Simulation summary

According to GGA-PBEsol, CuSiP2 (I-42d) (-2.4% uniaxial strain along [100]) has a V/N of 17.6 Å³/atom.
At the r2SCAN meta-GGA level, La3Mg4Sc (P4/mmm) shows a V/N of 29.3 Å³/atom.
At the r2SCAN meta-GGA level, Sr4In2Zn6Sn3Ge5 (Fmm2) (-0.75% biaxial strain in the (001) plane) shows a V/N of 22.9 Å³/atom.
According to PET-OMat-S (machine-learned potential), Ga3B2SbN3As3 (No. 157) (at a pressure of 4.5 GPa) has a V/N of 14.6 Å³/atom.
According to MACE-MPA-0 (machine-learned potential), CdSnO3 (Pnma) has a V/N of 12.5 Å³/atom.
According to GGA-PBEsol, Ca2ScBiO6 (No. 148) has a V/N of 13.2 Å³/atom.
At the r2SCAN meta-GGA level, Ti3Co2PdSi3 (No. 8) shows a V/N of 14.7 Å³/atom.
At the PET-MAD-S 1.6 (machine-learned potential) level, ScInSe2 (No. 164) shows a V/N of 26.1 Å³/atom.
At the PET-MAD-S 1.6 (machine-learned potential) level, Ge4SOTe2 (Fmm2) shows a V/N of 26.8 Å³/atom.
At the rVV10 level, HfSn3O8 (No. 89) shows a V/N of 11.6 Å³/atom.
At the GGA-PBEsol level, Cu2InGaSe4 (I-4) shows a V/N of 24.2 Å³/atom.
According to r2SCAN meta-GGA, V7Rh (No. 229) has a V/N of 13.2 Å³/atom.